Computed values

1. BaRhPdAs2 (I-4m2): r²SCAN ρ_calc 7.42 g/cm^3, decomposition energy ΔEd (compound minus competing phases) 61 meV atom⁻¹, cohesive energy 4.30 eV atom⁻¹, N(EF) 0.75 per eV per atom
2. gadolinium borate (P-1): r²SCAN modulus of rigidity 54 GPa, E-modulus 138 GPa